{"compound": "Nb3W3Mo2", "space_group": "Immm", "system": "(100) surface, 9.0 Å film", "method": "r2SCAN meta-GGA", "WF [eV]": 4.6}
{"compound": "InGa₂As₂Sb(010) surface", "space_group": "Cm", "system": "film 4.2 angstroms in thickness", "method": "r2SCAN meta-GGA", "CBM depth below vacuum [eV]": 3.6}
{"compound": "Zr₆GaBi", "space_group": "Pm3̄", "system": "substitutional hafnium impurity at the zirconium site, 1 out of 24", "method": "r2SCAN meta-GGA", "cell length a [Å]": 5.598, "mean dopant-site bond length (CN = 14) [Å]": 3.246, "volumetric strain based on volume per atom [%]": -0.131}
{"compound": "Cs₂NaScH₆", "space_group": "Fm3̄m", "method": "WC", "remark": "without LO-TO splitting", "ω_max(Γ) [cm^-1]": 1322}
{"compound": "Bi₃TaO₇", "space_group": "C222₁", "method": "HSE06 hybrid DFT", "calculated widest band gap in the vicinity of the Fermi level [eV]": 3.408, "calculated energy separation between the highest filled and lowest empty states [eV]": 3.408}
{"compound": "BaRhAl₆", "space_group": "P4/mmm", "system": "neutral aluminum vacancy (next to 3 Al and 2 Rh), 32 atoms per supercell", "method": "DFT (PBEsol)", "density of states within about 0.4 eV of the Fermi energy [states/eV per atom]": 0.436}
{"compound": "Rb2NaZrOF5", "space_group": "I4mm", "system": "(100) surface, 12.3 Å film", "method": "r2SCAN meta-GGA", "valence band maximum below the vacuum level [eV]": 6.5}
{"compound": "KGeO₆I", "space_group": "P312", "system": "neutral iodine self-interstitial, 54 atoms per supercell", "method": "r2SCAN meta-GGA", "remark": "doubtful: the moment doesn't fit the electron count, so bands are partly filled on this k-mesh", "calculated widest band gap in the vicinity of the Fermi level [eV]": 1.752, "calculated energy separation between the highest filled and lowest empty states [eV]": 0.000}
{"compound": "Sc₃FeIn₃Ge₂", "space_group": "P31m", "system": "neutral indium on the scandium site, 27-atom supercell, referenced to the pure elements", "method": "DFT-LDA", "remark": "doubtful: it includes the strain energy of another functional's geometry", "energy of formation [eV]": 2.3}
{"compound": "ScInAl", "system": "(112̄0)-oriented film, ~14 Å thick, outermost Al replaced by Mg", "method": "DFT (PBEsol)", "density of states within about 0.2 eV of the Fermi energy [states/eV per atom]": 0.610}
{"compound": "Z-phase TaCrN(100) surface", "system": "film 12.0 angstroms in thickness", "method": "r2SCAN meta-GGA", "mean nearest-neighbor separation [Å]": 2.084, "film thickness measured between the outermost atomic centers [Å]": 10.58, "min. internuclear distance [Å]": 1.976}
{"compound": "SrPtIn(010) surface", "space_group": "Pnma", "system": "film 4.5 angstroms in thickness", "method": "r2SCAN meta-GGA", "WF [eV]": 2.2}
{"compound": "Fe₁₀CoPd", "space_group": "C2/m", "method": "PBEsol+SOC", "density of states within about 0.4 eV of the Fermi energy [states/eV per atom]": 0.808, "maximum local spin moment [Bohr magnetons]": 2.725, "largest orbital moment magnitude on any atom [Bohr magnetons]": 0.082}
{"compound": "Si₈CGe₇", "space_group": "Pmm2", "system": "substitutional gallium impurity at the silicon site (site 4 of 6), 1 out of 16", "method": "r2SCAN+rVV10", "ΔE_sub [eV]": 0.6}
{"compound": "Sn₄SbP₂", "space_group": "R3̄m", "method": "r2SCAN meta-GGA", "softest optical mode frequency at q = 0 (negative if unstable) [cm^-1]": 39.78}
{"compound": "Na2Li2NpO5", "space_group": "Cm", "method": "MACE-MPA-0 (machine-learned potential)", "compression modulus [GPa]": 60}
{"compound": "TiNb3C2P2", "space_group": "P3m1", "system": "(11-20) surface, 6.5 Å film", "method": "r2SCAN+SOC", "density of states within about 0.2 eV of the Fermi energy [states/eV per atom]": 0.561}
{"compound": "In₈Al(100) surface", "space_group": "I4/mmm", "system": "film 20.3 angstroms in thickness", "method": "HSE06 hybrid DFT", "remark": "doubtful: it includes the strain energy of another functional's geometry", "surface energy γ [J m-2]": 0.4}
{"compound": "Ta2AlC", "space_group": "R3m", "system": "neutral H interstitial, 28-atom cell", "method": "r2SCAN meta-GGA", "density of states within about 0.4 eV of the Fermi energy [states/eV per atom]": 0.296}
{"compound": "La₄PdPS₂", "space_group": "P2/m", "method": "MS1", "density of states within about 0.4 eV of the Fermi energy [states/eV per atom]": 0.644}
{"compound": "CrFeCo₄", "space_group": "P1̄", "method": "MACE-MPA-0 (machine-learned potential)", "volume [Å^3/atom]": 11}
{"compound": "ZrPtGe", "space_group": "P63mc", "system": "Sn substituting for Ge, 1 in 12", "method": "HSEsol", "density of states within about 0.4 eV of the Fermi energy [states/eV per atom]": 0.200}
{"compound": "Ca4BiAsO", "space_group": "Cmcm", "method": "r2SCAN meta-GGA", "average distance d_avg from As to the 9 nearest atoms [Å]": 3.222}
{"compound": "A15 Nb₃Te", "system": "substitutional chlorine impurity at the tellurium site, 1 out of 16", "method": "HSE06 hybrid DFT", "density of states within about 0.4 eV of the Fermi energy [states/eV per atom]": 0.423}
{"compound": "BaSrRu2O6", "space_group": "P63/mmc", "method": "rMS-RPBEl", "remark": "doubtful: it includes the strain energy of another functional's geometry", "formation energy [eV/atom]": -1.6}
{"compound": "Y3Ru2Au", "space_group": "P4/mmm", "system": "(110) surface, 9.6 Å film", "method": "r2SCAN+D3(BJ)+SOC", "surface energy γ [J m-2]": 1.8}
{"compound": "cubic CaSiO₃ perovskite", "system": "substitutional niobium impurity at the calcium site, 1 out of 8", "method": "r2SCAN+D3(BJ)", "remark": "doubtful: the run may have ended in a false, metastable or unconverged electronic or spin state", "ΔE_sub [eV]": 7.9}
{"compound": "Co₂RuPdCu₃", "space_group": "Fmm2", "method": "r2SCAN meta-GGA", "volume [Å^3/atom]": 12}
{"compound": "NiCuZnAl", "space_group": "P4mm", "method": "r2SCAN meta-GGA", "cell length a [Å]": 2.892, "lattice constant c [Å]": 5.807}
{"compound": "MoAs₂(010) surface", "space_group": "C2/m", "system": "film 8.2 angstroms in thickness", "method": "DFT-LDA", "WF [eV]": 4.7}
{"compound": "TiPtO₄(110) surface", "space_group": "I4₁md", "system": "film 13.8 angstroms in thickness", "method": "DFT (PBEsol)", "calculated energy band gap [eV]": 0.3}
{"compound": "Te3SeO8", "space_group": "Pm", "method": "r2SCAN+D3(BJ)", "m_h* (harmonic average over directions) [m_e]": 1.452, "median ħω of optical transitions [eV]": 6.798}